{"formula": "InP", "case": "I_P defect, defect charge of +2", "xc": "PBEsol", "I–In distance to the 4 nearest In neighbors [Å]": 3.01, "spring constant along the I–In axis for each of the 4 nearest In atoms [eV/Å²]": 1.6}